First-principles data

crystal & space group & case & functional & remark & result \\
\hline
AuAsP2Se7 & C2 & - & GLLB-SC & doubtful & hole mass (harmonic mean over directions) 0.708 m_e \\
r-boron nitride & - & 2D sheet, number of layers: 1 & r²SCAN+rVV10 & - & hole mass (harmonic mean over directions) 0.651 m_e \\
Ga$_{2}$KNaTe$_{4}$ & I422 & - & rev-vdW-DF2 & - & hole mass (harmonic mean over directions) 0.523 m_e \\
Al$_{3}$As$_{2}$In$_{3}$P$_{4}$ & Cm & - & PBEsol & - & hole mass (harmonic mean over directions) 0.252 m_e; energy of mixing from In3P2As and Al3P2As in the Cm structure 13.72 meV/atom \\